Li2AgIn (space group F-43m) by DFT-r2SCAN → silver 4d occupation number per atom 9.8, Ag 4d-band center vs. E_F (occupied states) -5.02 eV, indium 5s occupation number per atom 1.4, In 5s-band center vs. E_F (occupied states) -5.64 eV, indium 5p occupation number per atom 2.9, In 5p-band center vs. E_F (occupied states) -1.89 eV